First-principles data

Q: What does PBEsol ΔSCF on r²SCAN geometries give for a Zr atom (bonded to 5 O at 2.05 to 2.18 Å and 1 N at 2.72 Å; 2.4 Å from the defect's centre; 2.7 Å into the amorphous ZrO2 from the electrode's outer plane) at an O vacancy (1.9 Å into the amorphous ZrO2 from the electrode's outer plane) in a stack of amorphous ZrO2 between TiN(001) electrodes with 5.2 more O per nm² (remark: atoms' shifts narrowly missed their lab check; one small model of the interface; a lower structure may be missing; a final state screened by an electron from the metal, up to 1 eV under the poorly screened one; the oxide's binding energies are probably too high)?
A: The difference of the Zr 3d binding energy from that of gaseous ZrF4 (the solid's counted from the Fermi level, and the gas's from the vacuum level) is -9.32 eV.